Computed values

1. bare (111) face of copper, reaction [C9H16N2]* + Ru(tmm)(CO)3 → [C9H16N2]Ru(tmm)(CO)2* + CO (Ru(tmm)(CO)3 = tricarbonyl(trimethylenemethane)ruthenium) at a full inhibitor layer of 1,3-diisopropylimidazol-2-ylidene (bound by IiPr → IiPr*; 1.3 per nm²), 1.48 nm² cell, gas at 10 Pa: transition-state theory on optB88-vdW//r²SCAN+rVV10 (remark: not checked against measurements; from a constrained structure, not a true saddle; the final products' energy is unknown; with estimated vibrations) log10 of net reaction events per site per second at 150 °C, disregarding competing reactions -39.0, log10 of net reaction events per site per second at 250 °C, disregarding competing reactions -31.8, log10 of net reaction events per site per second at 350 °C, disregarding competing reactions -26.8
2. (2×1)-O/Mo(110) with 1/2 ML of O at 3-fold sites, reaction [C6H6N]* + MoO2Cl2 → Cl* + [C6H6N]MoO2Cl at a full inhibitor layer of aniline (bound by aniline → C6H6N* + ½ H2; 3.9 per nm²), 1.82 nm² cell: r²SCAN+rVV10 (remark: not checked against measurements; from a constrained structure, not a true saddle) saddle-point energy relative to the isolated reactants 0.92 eV, activation energy Ea referenced to the adsorbed state 1.48 eV
3. silicon (100)-(2×1) surface in which every dimer carries one NH2 group and one hydrogen atom (NH2 always on the same side of the row), reaction Si-H* + Hf(NEtMe)4 → Si-Hf(NEtMe)3* + HNEtMe (Hf(NEtMe)4 = tetrakis(ethylmethylamido)hafnium), 1.18 nm² cell, gas at 10 Pa: transition-state theory on rev-vdW-DF2//r²SCAN+rVV10 (remark: this method missed its lab check on sticking probabilities; a lower path may exist; crowded by its periodic images; with estimated vibrations) common logarithm of the forward reaction rate coefficient (per second, from the adsorbed state) at 250 °C 3.4
4. bare (0001) face of ruthenium, reaction Ru(tmm)(CO)3 → Ru(tmm)(CO)2* + CO* (Ru(tmm)(CO)3 = tricarbonyl(trimethylenemethane)ruthenium) at a full inhibitor layer of diethyl disulfide (bound by Et2S2 → 2 C2H5S*; 2.5 per nm²), less one molecule per cell,, 1.57 nm² cell: optB88-vdW//r²SCAN+rVV10 (remark: not checked against measurements; from a constrained structure, not a true saddle; the inhibitors move aside, over an unknown barrier) saddle-point energy relative to the isolated reactants -2.71 eV, shift of the transition-state energy by the inhibitor, inhibited less uninhibited surface, each at its best site 0.44 eV